* MoSe4W (Pmm2): r²SCAN+D4 with independent particles and r²SCAN+D4's gap electronic permittivity by independent particles 11.88, spread of the onset of absorption between polarisations 0.81 eV